crystal; space group; theory; result
hexagonal Nb3 S4; No. 176; DFT-PBEsol; ΔEf -1.26 eV atom⁻¹
cubic ordered InAs₀.₂₅P₀.₇₅; No. 215; GFN1-xTB (tight binding); compression modulus 63 GPa